First-principles data

According to r²SCAN, the Σ5 (430)/(100)[001] asymmetric tilt grain boundary in bcc Nb (remark: may depend on the cell's size) has a nearest-neighbor Nb-Nb distance (shortest) of 2.49 Å.